Computed values

HSE06 hybrid DFT predicts that AlLiSiGeO6 (P2, #3) ((010) biaxial strain, ε = +1%) has a unit cell dimension a of 5.360 Å, a lattice parameter b of 5.532 Å, a c lattice constant of 5.398 Å, a mass per unit volume of 2.753 g/cm3, an average distance from each atom to its closest neighbor of 1.699 Å and a minimum first-shell coordination distance d_min of Li of 1.978 Å.
r2SCAN meta-GGA predicts that Pd5Ag (C2/m) has a unit cell dimension a of 4.838 Å, a lattice parameter b of 8.335 Å, a c lattice constant of 4.844 Å, a mass per unit volume of 11.59 g/cm3, an average distance from each atom to its closest neighbor of 2.764 Å and an angle β between the conventional lattice vectors a and c of 110.1 °.